Computed values

- A15 Nb3Sn in Pm-3n, Nb-site Pd (PdNb), 1/24 substitution: r²SCAN substitution energy -0.6 eV
- WMo3S2Se6 in Pm, neutral missing S atom (VS) (next to 1 Mo and 2 W), 24-atom simulation cell, with respect to the elemental phases: r2SCAN+rVV10 formation energy 3.8 eV
- MgZn5S3Te3 in P3m1, neutral missing Te atom (VTe) (site 3 of 3), 36-atom simulation cell, with respect to the elemental phases: r2SCAN+D3(BJ)-ATM formation energy 2.5 eV
- Rh14CuAl in P4/mmm, neutral Cu-on-Rh antisite (site 2 of 5), 32-atom cell: HSE density of states within about 0.4 eV of the Fermi level 0.836 states/eV per atom
- RbGaSbH in P3m1, (11-20) surface plane, slab thickness = 10.9 Å: HSE distance between the film's outermost nuclei 11.17 Å, shortest distance between two atoms 1.594 Å
- Ba3Sr2CaPd3Ag3 in C2: HSE formation energy -0.5 eV per atom
- CaMg5Sn6 in C2/m, (010) surface plane, slab thickness = 7.2 Å: r²SCAN density of states within about 0.2 eV of the Fermi level 0.457 states/eV per atom
- Zr5Fe4Rh in P4/mmm, (101) surface plane, slab thickness = 12.4 Å: SevenNet-l3i5 (machine-learned potential) surface energy 1.9 J/m²